Computed values

zinc-blende GaSb (F-43m), Si substituting for Sb, 1 in 16 by PBEsol → length of lattice vector a 6.071 Å, doped-site bond distance d$_{avg}$, averaged over the 4 nearest neighbours 2.412 Å, volume change per atom -2.014 %
ordered PbS$_{0.625}$Se$_{0.375}$ (P2/m), Te substituting for Se (site 1 of 2), substituted fraction x = 1/6 by r2SCAN → length of lattice vector a 7.450 Å, cell length b 8.583 Å, c-axis lattice parameter 7.447 Å, doped-site bond distance d$_{avg}$, averaged over the 6 nearest neighbours 3.150 Å, volume change per atom 1.136 %
ordered GaSb$_{0.5}$As$_{0.5}$ (Cmmm) by HSE06 (remark: doubtful: two programs disagree under PBEsol) → length of lattice vector a 10.00 Å, cell length b 10.44 Å
OZn, Pt substituting for Zn, substituted fraction x = 1/18 by r2SCAN → length of lattice vector a 3.224 Å, c-axis lattice parameter 5.305 Å, doped-site bond distance d$_{avg}$, averaged over the 4 nearest neighbours 2.170 Å, volume change per atom 1.088 %
AsMo (P3m1), Bi substituting for As, substituted fraction x = 1/18 by r2SCAN → length of lattice vector a 3.369 Å, c-axis lattice parameter 3.347 Å, doped-site bond distance d$_{avg}$, averaged over the 6 nearest neighbours 2.699 Å, volume change per atom 1.868 %
MoSe$_{6}$V$_{2}$ (C2/m) by r²SCAN+D3(BJ) → length of lattice vector a 15.84 Å, cell length b 3.316 Å, c-axis lattice parameter 7.424 Å, ρ 6.147 g cm⁻³, average nearest-neighbor distance ⟨d$_{NN}$⟩ 2.428 Å, lattice angle β of the conventional cell 111.4 °
Ge$_{5}$Te$_{6}$ (C2/m), Sb substituting for Ge (site 1 of 3), substituted fraction x = 1/15 by r2SCAN → length of lattice vector a 7.195 Å, cell length b 12.68 Å, c-axis lattice parameter 7.177 Å, doped-site bond distance d$_{avg}$, averaged over the 6 nearest neighbours 3.037 Å, volume change per atom 1.937 %
N$_{6}$Sr (Fddd), S substituting for N (3-fold site), substituted fraction x = 1/36 by r2SCAN → length of lattice vector a 6.140 Å, cell length b 11.66 Å, c-axis lattice parameter 11.95 Å, mean shortest interatomic distance from the doping site 1.736 Å, volume change per atom 2.507 %
CoGaSn (F$\bar{4}$3m), Zn substituting for Ga, substituted fraction x = 1/8 by r2SCAN → length of lattice vector a 5.876 Å, doped-site bond distance d$_{avg}$, averaged over the 4 nearest neighbours 2.578 Å, volume change per atom -0.071 %
ordered Zr$_{0.5}$Ti$_{0.5}$Se$_{1.5}$Te$_{0.5}$ (Pm) by r²SCAN+D3(BJ) → length of lattice vector a 6.439 Å, cell length b 3.713 Å, c-axis lattice parameter 12.54 Å
Ag$_{3}$AlAu$_{4}$ (P4/mmm) by r2SCAN → length of lattice vector a 2.983 Å, c-axis lattice parameter 15.34 Å, ρ 13.85 g cm⁻³, average nearest-neighbor distance ⟨d$_{NN}$⟩ 2.811 Å, minimum interatomic distance 2.680 Å
Heusler ScPd2Al (Fm-3m), Si substituting for Al, 1 in 8 by r2SCAN → length of lattice vector a 6.333 Å, doped-site bond distance d$_{avg}$, averaged over the 8 nearest neighbours 2.732 Å, volume change per atom -0.449 %